Q: What does PBEsol give for polar orthorhombic Hf0.5Zr0.5O2 (space group 29) with cation-site Ni at 9.38% and compensating O vacancies on 4.69% of the O sublattice (zero stress, single Zr15Hf14Ni3O61 SQS, single domain, axis 1 ∥ long axis, axis 3 ∥ P (fluorite reference)) (remark: not checked against measurements; the gap is narrow, which makes responses unsure)?
A: The piezoelectric coefficient e33 is -0.87 C/m2, the piezoelectric coefficient e31 is -0.31 C/m2, the piezoelectric coefficient e32 is -0.71 C/m2, the piezoelectric coefficient e15 is 0.04 C/m2 and the piezoelectric coefficient e24 is 1.00 C/m2.